derived from HSE06, and from the Bethe-Salpeter equation (on r2SCAN's bands, from G0W0's gap), with any spin-orbit correction run on tetragonal Sr3Ge2O7 (space group I4/mmm, #139) finished: first bright exciton energy with spin-orbit correction = 4.32 eV
derived from HSE06, and from the Bethe-Salpeter equation (on r2SCAN's bands, from G0W0's gap), with any spin-orbit correction run on trigonal BaGeTeO6 (space group P312, #149), gap: G0W0 finished: first bright exciton energy with spin-orbit correction = 5.65 eV
derived from HSE06, and from the Bethe-Salpeter equation (on r2SCAN's bands, from G0W0's gap), with any spin-orbit correction run on rhombohedral NdBrF2 (space group R-3m, #166) finished: first bright exciton energy with spin-orbit correction = 6.90 eV
derived from HSE06, and from the Bethe-Salpeter equation (on r2SCAN's bands, from G0W0's gap), with any spin-orbit correction run on monoclinic SnO(SO4) (space group C2/c, #15) finished: first bright exciton energy with spin-orbit correction = 5.29 eV
derived from HSE06, and from the Bethe-Salpeter equation (on r2SCAN's bands, from G0W0's gap), with any spin-orbit correction run on triclinic Ba3Ga4O9 (space group P-1, #2) finished: first bright exciton energy with spin-orbit correction = 5.12 eV
derived from HSE06+D3, and from the Bethe-Salpeter equation (on r2SCAN's bands, from G0W0's gap), with any spin-orbit correction run on rhombohedral SmAlH6 (space group R-3m, #166) finished: first bright exciton energy with spin-orbit correction = 4.37 eV
derived from the Bethe-Salpeter equation (on r2SCAN's bands, from G0W0's gap), with any spin-orbit correction run on pseudobrookite-type aluminum titanate finished: first bright exciton energy with spin-orbit correction = 4.67 eV
derived from the Bethe-Salpeter equation (on r2SCAN's bands, from G0W0's gap), with any spin-orbit correction run on Li3BO3 (space group P21/c) finished: first bright exciton energy with spin-orbit correction = 8.37 eV
derived from HSE06, and from the Bethe-Salpeter equation (on r2SCAN's bands, from G0W0's gap), with any spin-orbit correction run on ferroelectric orthorhombic zirconium dioxide finished: first bright exciton energy with spin-orbit correction = 5.43 eV
derived from HSE06, and from the Bethe-Salpeter equation (on r2SCAN's bands, from G0W0's gap), with any spin-orbit correction run on orthorhombic RbF·H2O (space group Pnma, #62) finished: first bright exciton energy with spin-orbit correction = 8.27 eV
derived from HSE06, and from the Bethe-Salpeter equation (on r2SCAN's bands, from G0W0's gap), with any spin-orbit correction run on monoclinic InNbO4 (indium niobate) (space group P2/c, #13) finished: first bright exciton energy with spin-orbit correction = 4.55 eV
derived from HSE06, and from the Bethe-Salpeter equation (on r2SCAN's bands, from G0W0's gap), with any spin-orbit correction run on orthorhombic ZnTa2O6 (zinc tantalate) (space group Imm2, #44) finished: first bright exciton energy with spin-orbit correction = 4.62 eV